Computed values

Q: What does DFT (PBEsol) give for ordered CdCl1.5Br0.5 (P-6m2, hexagonal)?
A: The lowest zone-center optical phonon frequency (negative if imaginary) is -32.36 cm^-1.

Q: What does r2SCAN meta-GGA give for LiRh2As (Fm-3m) (at 12 GPa)?
A: The lowest zone-center optical phonon frequency (negative if imaginary) is 189.7 cm^-1.